Simulation summary

Gd1 O1 P1 Zn1 (No. 166); DFT (r2SCAN) (remark: without scattering by spins); κL along a at 300 K (BTE, r2SCAN) 9.87 W/(m K); κL along b at 300 K (r2SCAN, phonon BTE) 9.87 W/(m K); lattice thermal conductivity along the c axis at 300 K (BTE, r2SCAN) 5.02 W/(m K); isotropic average of the lattice thermal conductivity tensor at 300 K without isotopic disorder (phonon Boltzmann equation, r2SCAN meta-GGA) 8.45 W/(m K); r2SCAN Boltzmann-transport lattice thermal conductivity κl along the best-conducting direction at 300 K 9.87 W/(m K)
VO(AsO4) (C2); DFT (r2SCAN); incompressibility 40 GPa